DFT results

Calculations on BiGa2SbS4 [P2/m, #10] with LDA (remark: doubtful: it includes the strain energy of another functional's geometry) yield a mixing enthalpy with respect to R-3m GaBiS2 and R-3m GaSbS2 of 0.559 meV/atom.